Computed values

| compound | space group | experiment | theory | result |
|---|---|---|---|---|
| MnZrF6 | P6_3/mmc | MnZrF6 (cubic, ordered ReO3 type, Fm-3m): density 3.177 g/cm³ (X-ray density) | r2SCAN+U | volumetric mass density 3.08 g/cm3; signed distance to the hull of all other phases (positive above) 43 meV atom⁻¹ |
| AgPbSF | P4bm | - | r2SCAN+rVV10 | volumetric mass density 8.09 g/cm3; signed distance to the hull of all other phases (positive above) -1 meV atom⁻¹; energy of cohesion 3.74 eV per atom |